Mg3InSn4 (Pmmm)
functional: BEEF-vdW
density of states within about 0.2 eV of the Fermi level: 0.473 states/eV per atom